PBE predicts that cubic Hf4Ni4Si3Ge (#215) has an average volume per atom of 16.3 Å³/atom.

MACE-MPA-0 (machine-learned potential) gives neutral Ta_Si (10-fold site) in orthorhombic pentatantalum trisilicide (#69) (silicon-rich, 32 atoms/cell) an E_form of 3.93 eV.

PBEsol gives rhombohedral Cd2SnGeO6 (#146) a bulk modulus K of 169 GPa.

PW91 predicts that the orthorhombic Cd3SSeTe (0 1 0) surface (#44) (11.1 Å thick) has an electron affinity χ of 4.38 eV.

PBEsol predicts that B_C in zinc blende tin carbide (25% B doping) has a cell length a of 5.093 Å, a mean distance between the dopant and its 4 nearest neighbours of 2.220 Å and an atomic volume change ΔΩ/Ω_0 of 3.602 %.

r²SCAN+D3(BJ) gives a sheet of 3R-NbS2 (R3m) (2 layers) a cleaving energy of 0.46 J m⁻².

r2SCAN gives neutral v_Te (next to 3 Ti) in trigonal TiMoSe2Te2 (#156) (cell size N_atoms = 24) a density of states within about 0.4 eV of the Fermi energy of 0.203 states/eV per atom.

r2SCAN gives tetragonal Pt3Al (#127) (remark: doubtful: the average over energy may be far from the value at the Fermi level itself, and can even change the other way) a density of states within about 0.4 eV of the Fermi energy of 0.499 states/eV per atom.

mBJ predicts that orthorhombic barium strontium hafnium oxide BaSrHf2O6 (#44) has a theoretical energy gap of 5.40 eV.

PBEsol gives tetragonal CsRbBrI (#139) an E_form of -1.75 eV per atom.

RPBE predicts that cubic intermetallic Sr3In (#225) has a bulk modulus K of 18 GPa.

PBE predicts that the tetragonal barium magnesium germanide BaMgGe (1 0 0) surface (#129) (4.6 Å thick) (remark: doubtful: it includes the strain energy of another functional's geometry) has a specific surface energy of 0.55 J m⁻².

r2SCAN predicts that neutral Ir_La in tetragonal lanthanum iridium silicide LaIrSi3 (#107) (cell size N_atoms = 25) has a mean radial displacement of the defect's first coordination shell (positive outward) of -0.025 Å and a greatest distance moved by any host atom of 0.155 Å.

r2SCAN predicts that hexagonal yttrium scandium boride Y3ScB8 (#191) has a ρ_calc of 4.726 g/cm3, a ⟨d_NN⟩ of 2.129 Å, a cell length a of 6.528 Å, a unit cell dimension c of 3.791 Å, a mean bond length at the Y site for 12-fold coordination of 2.684 Å and a mean bond length at the Sc site for 12-fold coordination of 2.641 Å.

revPBE gives a (110)-oriented film of potassium chloride (about 11 Å thick, with rubidium in place of the outermost potassium) an E_vac − E_VBM of 5.01 eV.

SevenNet-l3i5 (machine-learned potential) gives the rhombohedral aluminum monoxycarbide (11-20) surface (#160) (8.1 Å thick) a specific surface energy of 1.32 J m⁻².

LDA gives a sheet of TlGaSeTe (P3m1) (1 layer) a theoretical min. direct gap of 1.244 eV.

PBEsol predicts that C15 HfV2 (Fd-3m) has a density of states within about 0.4 eV of the Fermi energy of 1.908 states/eV per atom.

non-SCC DFTB+LJ (tight binding) predicts that a nanosheet of r-boron nitride (#160) (2-layer) has a hole effective mass (harmonic mean over directions) of 0.655 m₀.

PBEsol predicts that a nanosheet of Al2SeS (remark: doubtful) has an E_vac − E_VBM of 6.09 eV.

r2SCAN gives orthorhombic SiC2O6 (#21) (remark: doubtful) a hole effective mass (harmonic mean over directions) of 2.401 m₀.

PBE gives Lu_V in hexagonal Ca3VCAs2 (#187) (on 1 of 4 sublattice sites) a density of states within about 0.4 eV of the Fermi energy of 0.592 states/eV per atom, a spin polarization ratio near the Fermi energy of 20.88 %, a total spin magnetic moment of the cell of 6.274 μB and a largest single-site spin moment (m_max) of 2.256 μB.

PBE gives a (110)-oriented film of lithium zinc phosphide (about 14 Å thick, with indium in place of the outermost lithium) an E_vac − E_VBM of 3.88 eV.

LDA predicts that the rhombohedral Zn5S2Te3 (11-20) surface (#160) (8.2 Å thick) has a theoretical min. direct gap of 1.815 eV.